Q: What does r2SCAN+rVV10 with HSE06 band edges give for Tb(0001) on top of rhombohedral InSe(0001), coincidence cell 2 (remark: this method failed a lab check: a barrier's change between two metals on one substrate; 4f levels left out)?
A: The n-type barrier height is 0.786 eV and the p-type barrier height is 0.338 eV.